Simulation summary

Calculations on brittle cleavage along a (111) sheet of Mg solutes occupying Cu lattice sites in Cu (No. 225) (magnesium sheet concentration 4.52/nm², equivalent to 1 in every 4 primitive planar cells, neutral supercell, split at an interlayer distance of 2.06 Å) with r2SCAN yield a rigid separation energy (at a rigid opening of 0.25 Å) of 0.253 J/m², a rigid separation energy (at a rigid opening of 0.45 Å) of 0.635 J/m², a rigid separation energy (at a rigid opening of 0.5 Å) of 0.736 J/m², a rigid separation energy (at a rigid opening of 0.65 Å) of 1.038 J/m², a rigid separation energy (at a rigid opening of 0.9 Å) of 1.495 J/m² and a rigid separation energy (at a rigid opening of 1.4 Å) of 2.152 J/m².